Computed values

Within r²SCAN, a (001) thin film of Y2O3 (ca. 13 Å thick, outermost yttrium exchanged for lutetium) is found to have an ionisation energy of 4.97 eV.

Within HSE06@PBE, the (11-20) surface of LaLuO3 in P3m1 (3.7 Å film) is found to have an ionisation energy of 5.75 eV.